{"compound": "monoclinic NbVAs₂Cl₂", "space_group": "P2/m, no. 10", "system": "Ta_Nb defect, substituted fraction x = 1/4", "method": "PBEsol", "average DOS within approximately ±0.4 eV of the Fermi level [states/eV per atom]": 0.433, "total magnetization of the cell [μB]": 0.000}
{"compound": "Li2AgAl", "space_group": "F-43m", "system": "Pb substituting for Al, 1 in 8", "method": "PBEsol", "average DOS within approximately ±0.4 eV of the Fermi level [states/eV per atom]": 0.324}
{"compound": "cubic lanthanum boride (LaB₆)", "space_group": "Pm3̄m, no. 221", "method": "rSCAN", "average DOS within approximately ±0.4 eV of the Fermi level [states/eV per atom]": 0.128}
{"compound": "tetragonal Mg₂PtAg intermetallic", "space_group": "P4/mmm, no. 123", "method": "PBEsol", "average DOS within approximately ±0.4 eV of the Fermi level [states/eV per atom]": 0.317}
{"compound": "orthorhombic tungsten molybdenum silicide (W₂MoSi₆)", "space_group": "Fmmm, no. 69", "system": "neutral V_W defect, 27-atom supercell", "method": "optB88-vdW", "average DOS within approximately ±0.4 eV of the Fermi level [states/eV per atom]": 0.157}
{"compound": "orthorhombic Ti₄NbTaHf₂O₁₆", "space_group": "Imm2, no. 44", "method": "PBEsol", "remark": "doubtful", "average DOS within approximately ±0.4 eV of the Fermi level [states/eV per atom]": 0.322, "spin polarisation near the Fermi level [%]": 46.85}
{"compound": "orthorhombic cobalt hafnium zirconium silicide (Co₄HfZrSi₄)", "space_group": "Cmmm, no. 65", "method": "WC", "average DOS within approximately ±0.4 eV of the Fermi level [states/eV per atom]": 0.568}
{"compound": "CdO", "space_group": "Fm-3m", "system": "neutral Cd vacancy, 32-atom cell", "method": "PBE", "remark": "doubtful", "average DOS within approximately ±0.4 eV of the Fermi level [states/eV per atom]": 0.335}
{"compound": "rhombohedral hafnium zirconium titanium nitride (HfZr₂Ti₂N₅)", "space_group": "R3̄m, no. 166", "system": "C_N defect (next to 6 Ti), 20% C-doped", "method": "PBEsol", "average DOS within approximately ±0.4 eV of the Fermi level [states/eV per atom]": 0.324}
{"compound": "monoclinic SnGeSi₄", "space_group": "Cm, no. 8", "system": "In_Si defect (site 3 of 8), substituted fraction x = 1/24", "method": "LDA", "remark": "doubtful", "average DOS within approximately ±0.4 eV of the Fermi level [states/eV per atom]": 0.107}
{"compound": "corundum-type Ti₂O₃", "space_group": "R3̄c, no. 167", "system": "neutral V_Ti defect, 40-atom supercell", "method": "GFN1-xTB (tight binding)", "average DOS within approximately ±0.4 eV of the Fermi level [states/eV per atom]": 1.201}
{"compound": "monoclinic hafnium titanium iridium silicide (HfTiIr₂Si₄)", "space_group": "Pm, no. 6", "system": "neutral V_Hf defect, 32-atom supercell", "method": "PBE", "average DOS within approximately ±0.4 eV of the Fermi level [states/eV per atom]": 0.503}
{"compound": "monoclinic Co₃Mn₃S₂O₄", "space_group": "C2/m, no. 12", "method": "PBE", "average DOS within approximately ±0.4 eV of the Fermi level [states/eV per atom]": 0.765, "spin polarisation near the Fermi level [%]": -24.68, "largest single-site spin moment (m_max) [μB]": 2.480}
{"compound": "orthorhombic titanium vanadium oxide (TiV₃O₈)", "space_group": "Cmmm, no. 65", "system": "Cl_O defect (site 3 of 3), substituted fraction x = 1/16", "method": "WC", "average DOS within approximately ±0.4 eV of the Fermi level [states/eV per atom]": 0.368, "spin polarisation near the Fermi level [%]": 90.65, "total magnetization of the cell [μB]": 7, "largest single-site spin moment (m_max) [μB]": 1.204}
{"compound": "orthorhombic ordered TaAs₀.₅P₀.₅", "space_group": "Imm2, no. 44", "system": "neutral V_As defect, 36-atom supercell", "method": "LDA", "average DOS within approximately ±0.4 eV of the Fermi level [states/eV per atom]": 0.311}
{"compound": "NbVAs₂Br₂", "system": "freestanding sheet", "method": "PBEsol", "average DOS within approximately ±0.4 eV of the Fermi level [states/eV per atom]": 0.685, "spin polarisation near the Fermi level [%]": -9.08, "largest single-site spin moment (m_max) [μB]": 0.602}
{"compound": "orthorhombic NbSb₂O₇F", "space_group": "Cmmm, no. 65", "method": "LDA", "remark": "doubtful", "average DOS within approximately ±0.4 eV of the Fermi level [states/eV per atom]": 0.079}
{"compound": "CaCu5", "space_group": "P6/mmm", "system": "neutral Ca vacancy, 36-atom cell", "method": "PBE", "average DOS within approximately ±0.4 eV of the Fermi level [states/eV per atom]": 0.367}
{"compound": "PtAs", "space_group": "P63/mmc", "method": "LDA", "average DOS within approximately ±0.4 eV of the Fermi level [states/eV per atom]": 0.488}
{"compound": "NbMoW2Se8", "space_group": "Pmm2", "method": "GFN1-xTB (tight binding)", "average DOS within approximately ±0.4 eV of the Fermi level [states/eV per atom]": 0.300, "arithmetic mean of the Voigt and Reuss shear moduli [GPa]": 29.72, "isotropic Young's modulus in the Voigt–Reuss–Hill (VRH) scheme [GPa]": 74.87, "highest zone-center phonon frequency of the computed cell [1/cm]": 299.9, "ΔE_mix vs. Pmm2 NbMo₃Se₈ and Pmm2 NbW₃Se₈ [meV/atom]": 2.583, "VRH Poisson's ratio": 0.260}
{"compound": "tetragonal ordered Al₀.₇₅In₀.₂₅", "space_group": "I4/mmm, no. 139", "system": "neutral V_In defect, 36-atom supercell", "method": "PBEsol", "average DOS within approximately ±0.4 eV of the Fermi level [states/eV per atom]": 0.461}
{"compound": "hexagonal hafnium tungsten nitride (HfWN₂)", "space_group": "P6̄m2, no. 187", "system": "Nb_W defect, 11.1% Nb-doped", "method": "rev-vdW-DF2", "average DOS within approximately ±0.4 eV of the Fermi level [states/eV per atom]": 0.149}
{"compound": "tetragonal tungsten rhenium oxide (WReO₆)", "space_group": "P4/mmm, no. 123", "system": "Nb_W defect, substituted fraction x = 1/4", "method": "r2SCAN", "remark": "doubtful", "average DOS within approximately ±0.4 eV of the Fermi level [states/eV per atom]": 0.154}
{"compound": "hexagonal niobium tungsten sulfide (NbWS₄)", "space_group": "P6̄m2, no. 187", "system": "Cl_S defect (next to 3 W), substituted fraction x = 1/16", "method": "GFN1-xTB (tight binding)", "average DOS within approximately ±0.4 eV of the Fermi level [states/eV per atom]": 0.481}